Simulation summary

With r²SCAN, we obtain for the rubidium chromium telluride Rb₄CrTe₃ [Cmcm] a ΔHf of -0.91 eV/atom.